Computed values

Within DFT-HSE06, rhombohedral WMn$_{3}$O$_{6}$ (No. 148) is found to have a computed energy band gap of 2.75 eV.